Calculated properties

At the r²SCAN level, Pb substituting for Tl in KTlI2 (space group R-3m) (1 in 7) shows a calculated width of the largest electronic gap close to EF of 2.551 eV and a calculated energy of the lowest unoccupied state relative to the highest occupied state of 0.657 eV.
At the DFT-LDA level, Ag2Au3 (110) (space group I4/mmm) (8.1-Å-thick slab) shows a calculated band gap of 0.00 eV.
At the r²SCAN level, Ca3BaGe2 (110) (space group Pmc21) (13.0-Å-thick slab) shows a CBM depth below vacuum of 1.89 eV.
According to TM, Pd-site In (In_Pd) in PdTi (space group P4/mmm) (substituted fraction x = 1/16) has an electronic density of states near the Fermi level (within about 0.4 eV) of 1.161 states/eV per atom.
According to HSE12+SOC, PdCsBr3 (010) (space group C2/m) (5.4-Å-thick slab) has a CBM depth below vacuum of 3.98 eV.
According to HSE12s, Fe substituting for Cu in YZrCu4Si4 (space group P4/mmm) (12.5% Fe) has an electronic density of states near the Fermi level (within about 0.4 eV) of 0.200 states/eV per atom, a spin polarization near the Fermi level of -13.78 % and a highest spin magnetic moment among all atomic sites of 2.572 μ_B.
According to GGA-PBEsol, the (11-20) surface of Mg4Pd3Au (space group R-3m) (11.2 Å film) has a calculated band gap of 0.00 eV.
At the HISS+SOC level, a (001) film of In2Ni2Sr (slab thickness of about 10 Å, indexed in the ordered cell, In atoms nearest the surface replaced with Sn) shows a calculated band gap of 0.00 eV.
At the r2SCAN+rVV10 level, SnZr3N (100) (space group Cmcm) (3.4-Å-thick slab) shows a surface energy per unit area of 1.93 J/m².
At the r²SCAN level, Rb4SSe (space group R-3m) shows a calculated band gap of 2.25 eV.
According to r²SCAN, Ni-site Co (Co_Ni) (next to 8 Fe and 4 Mn) in Ni2PdFe6Mn3 (space group P4mm) (substituted fraction x = 1/8) has a ΔE_sub of 0.24 eV.
According to TM, a neutral missing Zr atom (v_Zr) in ZrSc2YSb2 (space group I4mm) (30-atom simulation cell, with respect to the elemental phases) (remark: doubtful: it includes the strain energy of another functional's geometry) has an E_f of 2.11 eV.
At the r²SCAN level, PtZrGe (001) (space group Pnma) (11.5-Å-thick slab) shows an electron work function of 4.04 eV.
According to HSE, In6Te2SeS12 (space group I4/m) has a mass density of 4.195 g cm⁻³, a ⟨dNN⟩ of 2.509 angstrom, a lattice parameter a of 7.389 angstrom, a length of lattice vector c of 20.42 angstrom, a mean Te–neighbor distance (4 nearest neighbors) of 2.677 angstrom and a mean Se–neighbor distance (4 nearest neighbors) of 2.532 angstrom.
At the SCAN+rVV10 level, a sheet of SnGeSb4Te8 (space group Pm) (2 ML) (remark: doubtful) shows an electron work function of 5.30 eV.
According to PBEsol+DMFT, neutral Ga on the Ca site (Ga_Ca) in Ga4CoCa (space group Pmma) (calculated in a cell of 24 atoms) has a largest persistent d-electron local moment in the paramagnet of 0.111 μ_B and a largest instantaneous d-shell magnetic moment of 1.368 μ_B.
According to r²SCAN, a neutral missing P atom (v_P) (6-fold site) in Ni4La2P3 (space group I-4m2) (36-atom simulation cell, with respect to the elemental phases) has an E_f of 3.47 eV.
At the PET-MAD-S 1.6 (machine-learned potential) level, Sn3AlZn4Sr2 (space group P-4m2) shows an atomic volume of 23.1 Å^3/atom.
At the BEEF-vdW level, PbSr4Se5 (100) (space group I4/m) (14.7-Å-thick slab) shows an E_vac − E_VBM of 4.58 eV.
At the r²SCAN level, O-site P (P_O) (site 1 of 4) in Ru3Ba4O10 (space group Cmce) (substituted fraction x = 1/20) shows an electronic density of states near the Fermi level (within about 0.4 eV) of 0.365 states/eV per atom, a spin polarization near the Fermi level of -38.58 %, a total spin magnetic moment of the cell of 5 μ_B and a highest spin magnetic moment among all atomic sites of 0.836 μ_B.
At the BEEF-vdW level, a neutral Zn vacancy in Zr3AgZn2 (space group P4/mmm) (24-atom cell) shows an electronic density of states near the Fermi level (within about 0.4 eV) of 0.870 states/eV per atom.
At the vdW-DF3-opt1 level, a neutral missing Ga atom (v_Ga) (site 1 of 2) in AlGa4La5 (space group P4/mmm) (40-atom simulation cell, with respect to the elemental phases) (remark: doubtful: it includes the strain energy of another functional's geometry) shows an E_f of 1.53 eV.
At the MS-PBEl level, L12 Ir3Ti (space group Pm-3m) shows an electronic density of states near the Fermi level (within about 0.4 eV) of 0.706 states/eV per atom.
At the r²SCAN level, Al4FeY (001) (space group Pmma) (6.7-Å-thick slab) shows an electronic density of states near the Fermi level (within about 0.2 eV) of 0.757 states/eV per atom.